Formula	Symmetry	Functional	Result
La₃Pt₂Sn₇	Cmmm	DFT (r2SCAN)	electrons per atom (filled shells, La 5d) 2.2; band centre from the Fermi level (filled shells, La 5d) -2.46 eV; electrons per atom (filled shells, La 4f) 0.2; band centre from the Fermi level (filled shells, La 4f) -1.38 eV; electrons per atom (filled shells, Pt 5d) 9.0; band centre from the Fermi level (filled shells, Pt 5d) -3.93 eV
Na2SO4	Cmcm	DFT (r2SCAN)	electrons per atom (filled shells, S 3p) 1.2; band centre from the valence band top (filled shells, S 3p) -6.00 eV; electrons per atom (filled shells, O 2p) 5.0; band centre from the valence band top (filled shells, O 2p) -2.66 eV
VCrGaN	P3̄m1	DFT (r2SCAN)	electrons per atom (filled shells, V 3d) 3.8; band centre from the Fermi level (filled shells, V 3d) -2.56 eV; electrons per atom (filled shells, Cr 3d) 4.8; band centre from the Fermi level (filled shells, Cr 3d) -2.62 eV; electrons per atom (filled shells, Ga 4s) 1.1; band centre from the Fermi level (filled shells, Ga 4s) -6.84 eV
Ba₂TaMoO₆	Fm3̄m	r2SCAN+U	electrons per atom (filled shells, O 2p) 5.0; band centre from the valence band top (filled shells, O 2p) -3.81 eV
BaAuSb	P6₃/mmc	r2SCAN+rVV10	electrons per atom (filled shells, Sb 5p) 4.4; band centre from the Fermi level (filled shells, Sb 5p) -2.78 eV
Ba₅RhAu₂	Pbam	DFT (r2SCAN)	electrons per atom (filled shells, Ba 5p) 6.0; band centre from the Fermi level (filled shells, Ba 5p) -14.23 eV; electrons per atom (filled shells, Rh 4d) 9.1; band centre from the Fermi level (filled shells, Rh 4d) -1.92 eV; electrons per atom (filled shells, Au 5d) 9.9; band centre from the Fermi level (filled shells, Au 5d) -4.56 eV
La14ScIn	P4/mmm	DFT (r2SCAN)	electrons per atom (filled shells, In 5s) 1.2; band centre from the Fermi level (filled shells, In 5s) -5.24 eV; electrons per atom (filled shells, In 5p) 2.1; band centre from the Fermi level (filled shells, In 5p) -1.29 eV
Pd₈Au₂Sn	C2/m	DFT (r2SCAN)	electrons per atom (filled shells, Pd 4d) 9.4; band centre from the Fermi level (filled shells, Pd 4d) -2.38 eV; electrons per atom (filled shells, Au 5d) 9.7; band centre from the Fermi level (filled shells, Au 5d) -3.98 eV; electrons per atom (filled shells, Sn 5s) 1.3; band centre from the Fermi level (filled shells, Sn 5s) -8.23 eV